| Formula | Symmetry | System | Functional | Result |
|---|---|---|---|---|
| zinc-blende cadmium selenide | - | +0.75% equibiaxial strain in (111) | PET-OMat-S (machine-learned potential) | total energy per atom referenced to zero strain 0.864 meV per atom; average in-plane stress (tensile positive) 0.601 GPa |
| Be3ZnO3S | Pm, #6 | - | AM05 | calculated minimum direct band gap 1.738 eV |
| Sn3Si4Ge7 | R3m, #160 | R3m-ordered, unlike-pair fraction 14% | DFT-PBEsol | volume 24.2 Å³ per atom |
| SrPbNb2O6 | P4/mmm, #123 | -1% uniaxial deformation along [001] | PET-MAD-S 1.6 (machine-learned potential) | volume 13.2 Å³ per atom |
| Mn3AlC | Pm-3m, #221 | under 2.5 GPa | DFT-PBE | calculated energy band gap 0.00 eV |
| Rb2Cu2SeTe | P4mm | - | DFT-PBEsol | softest optical mode frequency at q = 0 (negative if unstable) -46.59 cm⁻¹ |
| AgIn | P-6m2 | +4.5% biaxial strain in the (0001) plane | r²SCAN+rVV10 | average DOS within approximately ±0.2 eV of the Fermi level 0.304 states/eV per atom; Fermi-surface average of vF 11.70 10⁵ m/s; average in-plane stress (tensile positive) 3.050 GPa |
| CuVSSe | Pmm2, #25 | +1% equibiaxial strain in (001) | LAK | magnetic moment per atom 0.50 μB per atom |